DFT results

* MgZnO2 (space group R3m), +2.4% biaxial strain in the (10-10) plane: DFT-r2SCAN volume per atom 12.1 Å^3/atom
* Co2NbNi (space group #123): r²SCAN-L electronic density of states near the Fermi level (within about 0.2 eV) 0.419 states/eV per atom, Fermi velocity averaged over the Fermi surface 2.986 10⁵ m/s, spin polarisation near the Fermi level -79.29 %, largest on-site spin moment 0.536 μB
* CoMn (space group #221): DFT-HSE06 magnetic moment per atom 2.86 μB per atom
* TaNiTi2 (space group P4/mmm): mBEEF formation energy -0.19 eV/atom
* LiTiPtTl (space group F-43m): PET-OMat-S (machine-learned potential) frequency of the lowest Γ-point optical mode (negative values denote imaginary frequencies) 133.7 cm^-1, average lattice thermal conductivity at 300 K 3.860 W/(m·K), isotopically pure lattice thermal conductivity κ_pure at 300 K, averaged over x, y and z 3.881 W/(m·K)
* Nb2Se5 (space group #43): DFT-r2SCAN formation energy -0.59 eV/atom
* Ca2La4CoNi3 (space group Cm), +2% biaxial strain in the (001) plane: r²SCAN+SOC electronic density of states near the Fermi level (within about 0.2 eV) 0.829 states/eV per atom, strain energy Es 4.815 meV per atom, average of the two in-plane principal stresses (tension taken as positive) 1.380 GPa
* YCuIn5 (space group P4/mmm): vdW-DF3-opt2 volume per atom 23.0 Å^3/atom